First-principles data

[r2SCAN+D3(BJ)-ATM] lithium tin bromide LiSnBr3 (P21/m), [100]–[010] shear strain: +3.38%: strain energy = 0.281 meV per atom, shear stress σ_s = 0.084 GPa